TiHf2NbC4 (space group Pmm2, No. 25), at the lattice parameters of TiTa2NbC4 by r2SCAN → avg. NN distance rNN 2.192 Å, ⟨dNN⟩ (Hf site, 6-fold coordination) 2.241 Å
SrPdF6 (space group R-3) by GLLB-SC → calculated band gap 3.97 eV
CoPdAg2In (space group P3m1), +1.6% biaxial strain in the (0001) plane by r2SCAN → density of electronic states g(E) within roughly 0.2 eV on either side of the Fermi level 0.493 states/eV per atom, spin polarisation of the electronic states near the Fermi level -26.27 %, largest atomic spin magnetic moment 2.104 μ_B, E_strain 4.577 meV per atom, mean in-plane stress σ∥ (positive = tensile) 2.456 GPa
ZnSiF6 (space group R-3) by RPA@r2SCAN → formation energy per atom -3.07 eV atom⁻¹
AgZrTa (space group Cmme) by PBEsol → formation energy per atom 0.02 eV atom⁻¹
Co2Ni4Pt3 (space group C2/m, No. 12) by SOGGA11 → mean atomic volume 13.1 A^3/atom
NbS2 (space group R-3m, No. 166), external pressure of 1.5 GPa by LDA → lowest zone-centre optic mode frequency (negative when imaginary) 234.7 1/cm
γ-TiCu (space group P4/nmm), +2.4% biaxial strain in the (100) plane by HSE06 → calculated band gap 0.00 eV
PtZn2Al (space group P63/mmc) by PBEsol → bulk modulus K 137 GPa
LuGaO3 (space group Imma) by BLYP+D3 (remark: doubtful) → reciprocal of the direction-averaged inverse hole effective mass 1.387 m0
Y2IrSi (space group Amm2, No. 38), +2% [001] uniaxial strain, lateral dimensions fixed by PBEsol (remark: without LO-TO splitting) → highest optical phonon frequency at Γ 323 1/cm
ScSb3Ga4O12 (space group P2, No. 3) by r2SCAN → formation energy per atom -1.97 eV atom⁻¹